Simulation summary

According to evGW0@PBEsol, AlB2N3 (space group Cmc2_1, no. 36) (pressurized to 8 GPa) has a computed band gap of 6.08 eV.
At the HSE level, Ge5SSeTe3 (space group R3m, no. 160) shows a ρ of 3.996 g/cc, a mean distance to the closest neighbouring atom of 2.638 Å, a lattice parameter a of 3.810 Å, a c-axis lattice parameter of 84.98 Å and an average distance from the Ge site to its 4 nearest neighbors of 2.891 Å.
At the r2SCAN+SOC level, InLaPt2Al2 (space group P-3m1) shows a density of states within about 0.2 eV of the Fermi energy of 0.464 states/eV per atom.
According to HISS+SOC, Cd2Mg2SeTe3 (space group P3m1, no. 156) ([1-100]–[11-20] shear strain: +4.5%) has a computed direct band gap of 2.021 eV.
At the LDA level, Ge3La2S6 (space group R3m) shows an average volume per atom of 22.1 Å3/atom.
At the BEEF-vdW level, rhombohedral Bi (space group R-3m) (-1.5% uniaxial strain along [1-100]) shows a lowest zone-centre optic mode frequency (negative when imaginary) of 82.44 cm-1.
At the r2SCAN+rVV10 level, V4Pd (space group Fmmm, no. 69) shows an average volume per atom of 13.5 Å3/atom.
At the PET-OMat-S (machine-learned potential) level, calcium triphosphide (CaP3) (space group C2/m, no. 12) (fixed BaP3 cell) (remark: without LO-TO splitting) shows a highest optical phonon frequency at Γ of 398 cm-1.
According to MACE-MPA-0 (machine-learned potential), TaNb2N (space group C2/m, no. 12) has a bulk modulus B_0 of 261 GPa.
According to MEAM (force field), L12-ordered Ni3Co (under biaxial strain of +2.4% in the (001) plane) (remark: without LO-TO splitting) has a highest optical phonon frequency at Γ of 313 cm-1.
According to HLE16, ordered Mg0.2Zn0.8Te (space group I-4, no. 82) has a hole effective mass m_h* harmonically averaged over directions of 0.372 m_e.
According to r²SCAN, MgLu2GeO6 (space group R3, no. 146) (under biaxial strain of -1.2% in the (0001) plane) has a static k value of 12.8.